* gold dialuminide (space group Fm-3m), substitutional La impurity at the Al site (La$_{\mathrm{Al}}$), rich limits set by the pure elements or spontaneous vacancies, ignoring other compounds: optB86b-vdW on r²SCAN geometries (remark: not checked against measurements) solution energy of La under Au-rich conditions, relative to bulk La 1.04 eV, solution energy of La under Al-rich conditions, relative to bulk La 1.70 eV
* Si(001)-(2×1) slab with the remaining surface sites passivated by hydrogen, gain peak (mostly the symmetric Si-H stretch of SiH3 bonded to Ge) in the infrared difference spectrum (after less before, reacting groups only, field normal to the surface, 20 cm-1 line width) of the step SiH3CH3(g) → SiH3* + CH3* (at the two atoms of one dimer (bare Si and bare Ge)), 2.4 nm² cell: r²SCAN+rVV10 (remark: the product may have lower forms) harmonic wavenumber 2198 cm^-1
* reactant complex of the gas-phase protolysis Pt(CH3)(cod)F + HF → Pt(cod)F2 + CH4, singlet; cod: 1,5-cyclooctadiene: PBE0-D3(BJ)//ωB97X-D3(BJ) (remark: not checked against measurements) H(298 K) − ΣH(free reactants, 298 K) -62.6 kJ mol⁻¹
* Cl-covered In$_{0.5}$Ga$_{0.5}$As(110) at a coverage of 8.2 Cl atoms/nm², starting from the clean surface, removal of one surface atom as InCl3(g), 1.46 nm² cell: r²SCAN+rVV10 (remark: not checked against measurements; a rebuilt layer, which a real surface needn't reach; an upper bound; the alloy is an ordered stand-in) lowest removal energy found among the sites, with any ligands supplied by the surface 2.67 eV
* CH$_{3}$OH* dissociation to CH$_{2}$OH* + H* on C$_{6}$H$_{6}$/Mo(110) with 1.7 C$_{6}$H$_{6}$ species/nm², 1.75 nm² cell: r²SCAN+rVV10//rev-vdW-DF2 (remark: not checked against measurements) reaction energy relative to isolated adsorbed species, without coadsorbate interactions -0.70 eV
* the transition state of the gas-phase protolysis TaH2F3 + H2 → TaH3F2 + HF, singlet path: ωB97X-D3(BJ) r(H–F) for the bond being formed 1.07 Å, Mayer bond order of the forming H-F bond 0.57
* hexagonal gallium mononitride, B–Ca complex (B$_{\mathrm{Ga}}$–Ca$_{\mathrm{Ga}}$), charge 0, spin 1/2, about Cs symmetry, nucleus: N with 4 Ga at 1.94 to 1.95 Å, 2.99 Å from the atom with the most spin, mean of 2 alike: r²SCAN on HSE06 geometries net spin within the atom's Voronoi cell 0.054 electrons
* CoSi (space group P213), free-standing 1.86 nm thick (110) film, 36 atomic layers, both faces Si-terminated and cut 0.58 Å above the next Co/Si layer, 300 K, current along [1-10]: r2SCAN meta-GGA (remark: not checked against measurements; magnetic here, unlike the bulk, perhaps spuriously; functionals differ widely on its moments) width-normalized ballistic conductance 3.14 G₀/nm, G$_{ballistic}$/A 0.131 ×10¹⁵ S/m², bulk-normalized ballistic conductance per area 1.98, bulk-normalized conductivity (CRTA, same τ as bulk) 2.33, percentage of ballistic conductance carried by majority-spin electrons 57 %
* ordered Ga$_{0.5}$Al$_{0.5}$Sb (space group P-4m2), substitutional O impurity at the Sb site (O$_{\mathrm{Sb}}$), an ordered alloy: r²SCAN+rVV10 with HSE06 band edges (remark: this method missed its lab check on levels) ZPL (e⁻ capture at q = 0) 0.64 eV, reorganisation energy λ for electron capture by a centre of charge 0 0.58 eV, ⟨ħω⟩ (e⁻ capture, initial q = 0) 15 meV, lower limit on the Huang–Rhys factor for electron capture by a center of charge 0 38.0, classical ΔE$_{b}$ for nonradiative electron capture at charge 0 0.00 eV
* bilayer of PtSSe (S-Pt-Se from the bottom) on HfS$_{2}$ in AbC CaB stacking, sites lettered from the bottom, anions in capitals, strained to a common lattice: r²SCAN+rVV10 (remark: not checked against measurements) stacking energy relative to AbC AbC 88.39 meV per unit cell, van der Waals gap (distance between facing atomic planes) 3.629 Å, ΔV (top vacuum − bottom vacuum) 784.5 mV
* amorphous MgSiO3, reaction Si-O + HCl → Si-Cl + H-O of one molecule with one Si-O bond, at one 1.57 Å bond picked for a low transition state, with the attacked Si bonded to 4 O, and the leaving O to 1 Si and 1 Mg at an angle of 117° to the bond, in the product: r²SCAN+rVV10 (remark: a learned potential made the glass; other bonds change too; the molecule splits at another bond first; the attacked bond doesn't fully break) net Bader charge of the silicon atom under attack 3.20 e, Bader charge of the leaving oxygen -1.49 e, AIM charge on the chlorine atom from the reactant molecule -0.81 e, net Bader charge on the transferring H 0.65 e
* α-aluminum(III) oxide (space group R-3c), substitutional Mo impurity at the Al site (Mo$_{\mathrm{Al}}$), net spin 1 μB at charge +2 and 2 μB at charge +1: HISS (remark: such values missed their lab check) vertical emission energy for radiative capture of an electron by the defect in charge state +2 5.55 eV, vertical absorption energy for exciting an electron from the defect at charge +1 to the conduction band 8.11 eV, vertical luminescence energy for valence-band hole capture, initial defect charge +1 1.33 eV, vertical optical ionization energy, hole to the valence band, initial charge state +2 3.90 eV
* (11-20) surface of α-AlF$_{3}$, reaction Al(C2H5)3* → Al vacancy + Al(C2H5)3(g) at a top Al atom (originally bonded to 5 F), 1.39 nm² cell: RPBE//r²SCAN+rVV10 (remark: not checked against measurements; a state may be metastable) E$_{des}$(etch product) -0.15 eV
* product complex of the vapor-phase ligand redistribution SiCl$_{3}$CH$_{3}$ + Al(CH$_{3}$)$_{3}$ → SiCl$_{2}$(CH$_{3}$)$_{2}$ + Al(CH$_{3}$)$_{2}$Cl, singlet: ωB97M-V//ωB97X-D3(BJ) (remark: not checked against measurements) H(298 K) − ΣH(free reactants, 298 K) -130.8 kJ mol⁻¹
* the reaction Al(Me-amd)(CH3)2* → Al(Me-amd)(CH3)* + CH3* on Al/Cu-terminated θ-CuAl2(101), Me-amd: N,N'-dimethylacetamidinate: RPBE//rev-vdW-DF2 saddle-point energy with respect to the gaseous reactant 0.40 eV
* amorphous Ga-Zn mixed oxide with a molar Ga-to-Zn ratio of 1:5, Zn atom (bonded to 4 O; 3.45 Å from the defect) at interstitial H (charge +1; as a hydroxyl; nearest metals Zn at 2.4 Å, Zn at 2.5 Å, Zn at 2.6 Å, Zn at 2.8 Å and Zn at 2.8 Å): r2SCAN meta-GGA (remark: such values missed their lab check; a learned potential made the glass) nuclear quadrupole coupling constant C_Q of ⁶⁷Zn 35.9 MHz, asymmetry parameter η of the electric field gradient tensor 0.50
* amorphous In2O3, In atom (bonded to 5 O at 2.06 to 2.41 Å), defect-free, quenched sample 6: LAK on r²SCAN geometries (remark: such values missed their lab check, which had only other elements; a learned potential made the glass) ¹¹⁵In quadrupolar coupling constant C_Q 227 MHz
* amorphous In-Ga-Zn oxide (In:Ga:Zn = 1:4:1), O atom (neighbours Ga at 1.85 Å (which has 4 O), Ga at 1.86 Å (4 O), In at 2.23 Å (5 O); 2.84 Å from the defect) at an O vacancy holding one H (charge +1; as H on metal; the missing O was bonded to 1 In and 2 Ga; nearest metals Ga at 2.1 Å, In at 2.5 Å, Ga at 2.6 Å, Ga at 3.2 Å and Ga at 3.4 Å): r2SCAN meta-GGA (remark: such values missed their lab check; a learned potential made the glass) ¹⁷O quadrupolar coupling constant C_Q 5.96 MHz, asymmetry parameter η of the electric field gradient tensor 0.21
* a shorted capacitor of tetragonal (P4mm) PbZr0.5Ti0.5O3 (001) between Pd(001) electrodes, 16 cation planes thick, ending in (Zr,Ti)O2 below and PbO above, ordered alloy, fcc Pd strained to fit the film, single domain, polarized away from the top interface, at the interface that the polarization points away from: r²SCAN+rVV10 (remark: not checked against measurements; an interface reacted) 2D density of O(film)···Pd(electrode) close contacts 12.6 per nm², minimum O(film)–Pd(electrode) interatomic distance d$_{min}$ 2.24 Å, average O(film)–Pd(electrode) bond length 2.24 Å, 2D density of Pb(film)···Pd(electrode) close contacts 25.2 per nm², minimum Pb(film)–Pd(electrode) interatomic distance d$_{min}$ 3.07 Å, average Pb(film)–Pd(electrode) bond length 3.07 Å
* reconstruction of clean monoclinic HfO$_{2}$(001) in which 2 F were then put in place of O at 2.8 per nm², recoil ejection of HfF from the surface, kick along the outward normal to the group HfF as a whole with ligands that it shared with its neighbours, which has 4 Hf-O, 1 Hf-F and 1 F-Hf bonds to the surface and whose Hf lies 1.21 Å below the highest atom, 1.06 nm² cell at 0 K: RPBE on r²SCAN geometries (remark: not checked against measurements) single-point removal energy of neutral HfF with no geometry optimization 17.74 eV
* amorphous In-Zn mixed oxide with a molar In-to-Zn ratio of 1:2, O atom (neighbours Zn at 1.98 Å (which has 4 O), Zn at 2.05 Å (4 O), Zn at 2.09 Å (5 O), In at 2.33 Å (5 O)), defect-free, quenched sample 5, 1 eV broadening, energy scale calibrated to ZnO's measured peak: r²SCAN with half a core hole (remark: such values missed their lab check; a learned potential made the glass) leading-edge position of the O K-edge XAS at σ$_{abs}$ = 0.25 Mb 531.18 eV, E$_{centroid}$ (O K-edge XAS, 528–548 eV) 538.33 eV, energy of the 1st of 2 peaks in the oxygen K-edge X-ray absorption spectrum 533.0 eV, hν at the 2nd of 2 O K-edge absorption maxima 538.6 eV
* the aqueous cleavage of the Mo-O bond of MoO2(OH)-OMoO2OH (a cluster model of MoO3) by acid hydrolysis with H3O⁺, 1 further explicit water, etchant at 1 mol/L, hydrolysis: PBE0-D3(BJ)/SMD//B3LYP-D4 (remark: this method missed its lab check; the change with temperature is unreliable; rough, as its top isn't a saddle; the metal has fewer neighbors than in many solids, so may react far more easily than its film; the metal may hold too few waters; with so few waters the barrier may be far off; ωB97M-V's barriers on metals are below measured ones; forms with a further bridge, which can be much lower, were left out) log10(k$_{Eyring}$/s⁻¹) per bond at 80 °C with 1 mol/L etchant 3.2, log10(k$_{Eyring}$/s⁻¹) per bond at 160 °C with 1 mol/L etchant 3.4
* β-Si3N4(0001) with 6.0 NH2 and 6.0 NH per nm², band of the N-H stretch of weakly hydrogen-bonded NH bonded to two Si (one mode per cell) at the reacting site after the step N-H* + MoCl5 → N-MoCl4* + HCl, 1.5 nm² cell: DFT (PBEsol) (remark: other bonds also changed, which the equation doesn't show; the product may have lower forms) average bond length for the stretching mode 1.028 Å
* SiH3CH3 adsorbed on Si-terminated hexagonal MoSi2(10-11): detailed balance with unit sticking on optB88-vdW//rev-vdW-DF2 (remark: the same calculation in rev-vdW-DF2 missed its lab check on binding energies) log10 k$_{des}$(200 °C) in s⁻¹ 11.0, log10 k$_{des}$(300 °C) in s⁻¹ 11.6, log10 k$_{des}$(400 °C) in s⁻¹ 11.9
* SnO$_{2}$ in the amorphous state, reaction Sn-O + HCl → Sn-Cl + H-O of one molecule with one Sn-O bond, at one 2.05 Å bond picked for a low transition state, with the attacked Sn bonded to 5 O, and the leaving O to 3 Sn at angles of 106° and 126° to the bond, in the product: r²SCAN+rVV10 (remark: a learned potential made the glass; other bonds change too; the molecule falls apart with no barrier; the attacked bond doesn't fully break) distance between the attacked Sn and the leaving O 2.33 Å, Sn(attacked)–Cl(molecule) distance 2.52 Å, separation between the incoming molecule's Cl and the transferred H 1.90 Å, d(O_leaving–H_transferred) 0.99 Å
* bare monoclinic ZrO2(-111), surface Zr atom (bonded to 5 O, and to O of the adsorbate; 1.0 Å below the adsorbate-free surface's top heavy atom) beside intact adsorbed acetone, coverage 0.75 per nm²: r²SCAN ΔSCF on r²SCAN+rVV10 geometries (remark: its lab check passed, but had no case like this; a bond of the surface opens; less sure for a transition metal in a compound) XPS chemical shift of Zr 3d5/2 from the substrate component -0.28 eV, Zr 3d5/2 BE shift from the substrate line (initial-state part only) -0.45 eV, screening component of the substrate-referenced zirconium 3d5/2 binding-energy shift 0.17 eV
* HF* → F* + H* on tetragonal WSi$_{2}$(112), Si termination, F precoverage 16.9 nm⁻², 1.24 nm² cell: optB88-vdW//rev-vdW-DF2 (remark: the same calculation in rev-vdW-DF2 missed its lab check on clean surfaces' barriers; the surface itself rearranges; the layer has a lower arrangement that the search missed; may include a further rebuilding of the surface) barrier height from the adsorbed reactant to the transition state 1.00 eV
* interstitial F in a stack of amorphous HfO2 between TiN(001) electrodes, 2.2 Å inside the electrode from interface 1, 8.6×10¹³ per cm²: LAK (remark: one site in one model; the defect moves or rebonds away from this site; only metastable here; not checked against measurements) E$_{f}$(E$_{F}$,electrode) relative to molecular F$_{2}$ 1.78 eV
* ordered Hf$_{0.5}$Zr$_{0.5}$O$_{2}$ (space group Pc), La–H complex (La$_{\mathrm{Zr}}$–H$_{\mathrm{i}}$), polar orthorhombic phase, Hf and Zr in alternate (001) planes, charge 0, atom: O with 1 Hf at 2.02 Å, 1 Zr at 2.07 Å and 1 La at 2.21 Å, 2.2 Å from the defect: r²SCAN ΔSCF (remark: such values missed their lab check) O 1s core-level shift relative to the same site in the perfect crystal -0.26 eV, O 1s core-level shift with respect to the site-averaged pristine bulk value -0.48 eV, initial-state contribution to the O 1s core-level shift relative to the same site in the perfect crystal -0.34 eV, final-state term of the O 1s CLS (referenced to the equivalent site in the defect-free bulk) 0.08 eV
* the aqueous cleavage of the Ge-Ge bond of GeH3-GeH3 (a cluster model of germanium) by OH⁻ with N(CH3)4⁺, 3 further explicit waters, etchant at 1 mol/L, its parts already together, direct path with no adduct: ωB97M-V/SMD//B3LYP-D4 (remark: this method missed its lab check; the change with temperature is unreliable; a structure keeps a stray imaginary mode; ωB97M-V's barriers for Ge and SiGe are far above those from measured etch rates) Gibbs free energy barrier at 80 °C (largest rise from the reactants or any preceding minimum) 109.2 kJ mol⁻¹, common logarithm of the transition-state theory (TST) rate per bond per second with 1 molar pre-associated etchant at 80 °C -3.3
* MoC (space group P-6m2), interstitial F, another low site, F takes a site of C and pushes that atom out, F next to 6 Mo and 3 C, host C displaced off the lattice sites, 0.43 Å from the nearest ideal C site: PBEsol on rescaled r²SCAN geometries (remark: not checked against measurements) ΔE without ZPE vs. the lowest-energy r2SCAN site (F next to 3 Mo and 6 C) -0.16 eV
* wurtzite Al0.67Sc0.33N with Mg on 8.33% of the cation sites and Si on 8.33% of the cation sites, stress-free, one quasi-random Al24Sc16Si4Mg4N48 cell, uniform polarization reversal through the layered hexagonal structure: r²SCAN+rVV10 V/N$_{cation}$ at the transition state 22.06 Å^3, c/a ratio in the transition-state geometry 1.276, theoretical electronic band gap (at the transition state) 1.96 eV